[ωB97X-D3(BJ)] gaseous Mg(NH2)(NEtMe)⁻, doublet, anion of: amido(ethylmethylamido)magnesium: center-to-ligand d_min(Mg–N) = 1.958 angstrom, longest Mg(center)–N(ligand) distance = 1.984 angstrom, nitrogen–magnesium–nitrogen angle = 127 degrees
[PBE0-D3(BJ)] gaseous [Mg(NHtBu)2]2: minimum Mg-N distance from the central atom to a ligand = 1.916 angstrom, longest Mg–N distance from central atom to ligand = 2.070 angstrom, IAO net atomic charge on the central magnesium atom = 1.55 e, Bader charge of the central Mg atom = 1.69 e, r(M···M) between the two central atoms = 2.877 angstrom